Cu9Al4 (P-43m): theory against experiment

Formation energy. Calculations give -0.23 eV/atom with r2SCAN. Measurements give -294 kJ/mol, or -0.234 eV/atom (formation enthalpy, 298 K).

Lattice constant a. Calculations give 8.624 Å with r2SCAN. Measurements give 8.71 Å (γ1, cubic) and 8.7 Å (γ brass, Al4Cu9 type).

Density. Calculations give 7.04 g/cm³ with r2SCAN. Measurements give 6.85 g/cm³ (γ) and 6.65 g/cm³ (γ).

Young's modulus. Calculations give 201 GPa with r2SCAN. In the lab it is 186.8 GPa (γ, indentation modulus, assumed Poisson ratio 0.30, diffusion couple layer, Berkovich nanoindentation) and 150 GPa.